DFT results

With HSE06, we obtain for substitutional Se on the O site in cubic IrO₂ [Pa3̄, cubic] (1 out of 16) an average DOS within approximately ±0.4 eV of the Fermi level of 0.394 states/eV per atom. Calculations on a neutral Au-on-Pd antisite (site 4 of 5) in tetragonal Pd₁₄AuBi [P4/mmm, tetragonal] (32-site supercell) with PBEsol yield an average DOS within approximately ±0.4 eV of the Fermi level of 1.321 states/eV per atom. Calculations on a neutral La-on-Au antisite in cubic LaYAuZn [F4̄3m, cubic] (32-site supercell) with PBEsol yield an average DOS within approximately ±0.4 eV of the Fermi level of 0.970 states/eV per atom. With optB88-vdW, we obtain for a neutral Pt vacancy defect (site 2 of 5) in trigonal Pt₅S₄Se₅Te [P3m1, trigonal] (45-site supercell) an average DOS within approximately ±0.4 eV of the Fermi level of 0.315 states/eV per atom.